Calculated properties

* Cs2Sb2OTe3 [P1]: PBEsol static permittivity 17.3
* LiIrSe2 [R-3m], on the lattice of LiIrS2: PBEsol (remark: doubtful: two programs disagree under PBEsol) static permittivity 22.3
* CaLa2TiO6 [R3]: r2SCAN (remark: doubtful) static permittivity 95.7
* ordered Si0.5Ge0.5 [P21], uniaxial strain ∥ [100]: -2%: PBEsol static permittivity 29.2